crystal & case & theory & remark & O K-edge absorption onset shift relative to the same atom without the defect [eV] & O K-edge absorption centroid shift relative to the same atom without the defect [eV] \\
\hline
amorphous In-Zn oxide (In:Zn = 5:1) & O atom (neighbours In at 2.11 Å (which has 5 O), In at 2.12 Å (5 O), In at 2.23 Å (6 O), In at 2.27 Å (6 O); 3.8 Å from the defect) at an O vacancy (charge +2; the missing O was bonded to 3 In; nearest metals In at 1.9 Å, In at 2.1 Å, In at 3.0 Å, In at 3.6 Å and In at 3.7 Å) & LAK with a full core hole on r²SCAN geometries & such values missed their lab check; a learned potential made the glass; includes a lasting rearrangement of the glass & -0.28 & 0.59 \\
amorphous indium zinc oxide with an atomic In:Zn ratio of 1:5 & O atom (neighbours Zn at 1.97 Å (which has 4 O), Zn at 1.98 Å (4 O), Zn at 1.99 Å (4 O), In at 2.10 Å (5 O); 3.58 Å from the defect) at an O vacancy (charge +2; the missing O was bonded to 1 In and 2 Zn; nearest metals In at 2.1 Å, Zn at 2.3 Å, Zn at 2.4 Å, Zn at 3.1 Å and Zn at 3.1 Å) & r²SCAN with half a core hole & such values missed their lab check; a learned potential made the glass & -0.20 & 0.01 \\
amorphous indium zinc oxide with an atomic In:Zn ratio of 2:1 & O atom (neighbours In at 2.03 Å (which has 4 O), In at 2.05 Å (4 O), In at 2.17 Å (6 O); 2.59 Å from the defect) at an O vacancy (charge +2; the missing O was bonded to 4 In; nearest metals In at 2.4 Å, In at 2.5 Å, In at 2.5 Å, In at 2.7 Å and Zn at 3.5 Å) & r²SCAN with a full core hole & such values missed their lab check; a learned potential made the glass & -0.29 & -0.11 \\
amorphous indium gallium oxide with an atomic In:Ga ratio of 1:2 & O atom (neighbours In at 1.99 Å (which has 4 O), In at 2.02 Å (5 O), Ga at 2.05 Å (5 O); 2.85 Å from the defect) at an O vacancy (charge +2; the missing O was bonded to 1 In and 2 Ga; nearest metals Ga at 2.4 Å, In at 2.5 Å, Ga at 2.5 Å, In at 3.1 Å and Ga at 3.6 Å) & r²SCAN with a full core hole & such values missed their lab check; a learned potential made the glass; includes a lasting rearrangement of the glass & -1.62 & 0.67 \\
amorphous gallium zinc oxide with an atomic Ga:Zn ratio of 5:1 & O atom (neighbours Ga at 1.85 Å (which has 4 O), Ga at 1.88 Å (3 O), Zn at 2.18 Å (5 O); 2.71 Å from the defect) at an O vacancy (charge 0; the missing O was bonded to 3 Ga; nearest metals Ga at 1.5 Å, Ga at 1.9 Å, Ga at 2.5 Å, Ga at 3.1 Å and Ga at 3.5 Å) & r²SCAN with half a core hole & such values missed their lab check; a learned potential made the glass & -0.77 & -0.37 \\
amorphous oxide with a metal composition of In:Ga:Zn = 1:2:1 & O atom (of a hydroxyl; neighbours Ga at 1.99 Å (which has 5 O), Zn at 2.25 Å (4 O), In at 2.28 Å (6 O); H at 1.003 Å; 1.0 Å from the defect) at interstitial H (charge +1; as a hydroxyl; nearest metals Zn at 2.3 Å, In at 2.4 Å, Ga at 2.6 Å, In at 2.6 Å and Ga at 2.8 Å) & r²SCAN with half a core hole & such values missed their lab check; a learned potential made the glass & 1.58 & 1.15 \\
amorphous InGaZnO4 with a low mass density of 5.24 g cm⁻³ & O atom (neighbours Ga at 1.86 Å (which has 3 O), In at 2.12 Å (5 O), In at 2.19 Å (5 O); 3.13 Å from the defect) at an O vacancy (charge 0; the missing O was bonded to 1 In, 1 Ga and 2 Zn; nearest metals Ga at 1.5 Å, In at 1.9 Å, Zn at 2.4 Å, Zn at 2.5 Å and Zn at 3.6 Å) & r²SCAN with a full core hole & such values missed their lab check; a learned potential made the glass & -0.56 & -0.08 \\
amorphous oxide with a metal composition of In:Ga:Zn = 10:1:1 & O atom (of a hydroxyl; neighbours In at 2.16 Å (which has 5 O), In at 2.29 Å (6 O), In at 2.46 Å (6 O); H at 0.972 Å; 0.97 Å from the defect) at interstitial H (charge +1; as a hydroxyl; nearest metals In at 2.7 Å, In at 2.7 Å, In at 2.7 Å, In at 3.2 Å and In at 3.2 Å) & LAK with a full core hole on r²SCAN geometries & such values missed their lab check; a learned potential made the glass; the structure isn't a minimum in HSE06 & 2.37 & 0.78 \\
amorphous oxide with a metal composition of In:Ga:Zn = 1:1:2 & O atom (neighbours Zn at 1.97 Å (which has 4 O), Zn at 1.97 Å (4 O), Ga at 2.00 Å (5 O), Zn at 2.08 Å (4 O); 2.56 Å from the defect) at an O vacancy (charge +2; the missing O was bonded to 4 Zn; nearest metals Zn at 1.9 Å, Zn at 2.2 Å, Zn at 2.4 Å, Zn at 2.7 Å and Zn at 2.9 Å) & LAK with a full core hole on r²SCAN geometries & such values missed their lab check; a learned potential made the glass & -0.27 & -0.06 \\
amorphous oxide with a metal composition of In:Ga:Zn = 1:4:1 & O atom (of a hydroxyl; neighbours In at 2.16 Å (which has 6 O), In at 2.45 Å (6 O); H at 0.970 Å; 0.97 Å from the defect) at interstitial H (charge +1; as a hydroxyl; nearest metals In at 2.5 Å, In at 2.7 Å, Ga at 3.0 Å, In at 3.2 Å and In at 3.3 Å) & r²SCAN with half a core hole & such values missed their lab check; a learned potential made the glass & 1.79 & 0.77 \\
amorphous oxide with a metal composition of In:Ga:Zn = 5:1:6 & O atom (neighbours Zn at 1.94 Å (which has 3 O), Zn at 1.98 Å (4 O), Zn at 1.98 Å (4 O), In at 2.16 Å (5 O); 3.17 Å from the defect) at an O vacancy (charge +2; the missing O was bonded to 1 In and 2 Zn; nearest metals In at 2.2 Å, Zn at 2.7 Å, Zn at 2.8 Å, Zn at 2.8 Å and Zn at 3.0 Å) & LAK with a full core hole on r²SCAN geometries & such values missed their lab check; a learned potential made the glass; includes a lasting rearrangement of the glass & -0.03 & -0.04 \\
amorphous oxide with a metal composition of In:Ga:Zn = 2:1:3 & O atom (neighbours Zn at 1.92 Å (which has 4 O), Ga at 2.07 Å (5 O), Zn at 2.24 Å (5 O), In at 2.30 Å (5 O), In at 2.34 Å (5 O); 2.88 Å from the defect) at an O vacancy (charge +2; the missing O was bonded to 3 In and 1 Zn; nearest metals In at 2.3 Å, In at 2.3 Å, In at 2.4 Å, Zn at 2.8 Å and Zn at 3.3 Å) & r²SCAN with a full core hole & such values missed their lab check; a learned potential made the glass & -0.01 & 0.12 \\
amorphous In-Ga-Zn oxide (In:Ga:Zn = 2:3:1) & O atom (neighbours Zn at 1.96 Å (which has 4 O), In at 2.06 Å (5 O), In at 2.10 Å (5 O); 2.63 Å from the defect) at an O vacancy (charge 0; the missing O was bonded to 2 Ga and 1 Zn; nearest metals Ga at 1.5 Å, Zn at 1.8 Å, In at 2.5 Å, Ga at 3.0 Å and Zn at 3.2 Å) & r²SCAN with a full core hole & such values missed their lab check; a learned potential made the glass & -0.86 & -0.12 \\
amorphous indium zinc oxide with an atomic In:Zn ratio of 1:3 & O atom (neighbours Zn at 1.94 Å (which has 3 O), Zn at 2.01 Å (4 O), Zn at 2.02 Å (4 O), Zn at 2.15 Å (4 O); 1.52 Å from the defect) at an O vacancy (charge +2; the missing O was bonded to 4 Zn; nearest metals Zn at 1.8 Å, Zn at 1.9 Å, Zn at 2.0 Å, Zn at 2.1 Å and Zn at 3.0 Å) & LAK with a full core hole on r²SCAN geometries & such values missed their lab check; a learned potential made the glass & -0.16 & -0.30 \\
amorphous indium gallium oxide with an atomic In:Ga ratio of 1:1 & O atom (of a hydroxyl; neighbours Ga at 1.98 Å (which has 5 O), In at 2.03 Å (4 O); H at 0.990 Å; 0.99 Å from the defect) at interstitial H (charge +1; as a hydroxyl; nearest metals In at 2.4 Å, Ga at 2.4 Å, Ga at 2.5 Å, In at 2.6 Å and In at 3.8 Å) & LAK with a full core hole on r²SCAN geometries & such values missed their lab check; a learned potential made the glass & 1.79 & 1.01 \\
amorphous oxide with a metal composition of In:Ga:Zn = 3:2:1 & O atom (neighbours Ga at 1.81 Å (which has 4 O), Zn at 2.00 Å (4 O), In at 2.08 Å (5 O); 2.46 Å from the defect) at an O vacancy (charge +2; the missing O was bonded to 1 In, 1 Ga and 1 Zn; nearest metals In at 2.2 Å, Ga at 2.5 Å, Zn at 2.7 Å, Zn at 2.7 Å and In at 3.5 Å) & r²SCAN with a full core hole & such values missed their lab check; a learned potential made the glass & 0.40 & -0.16 \\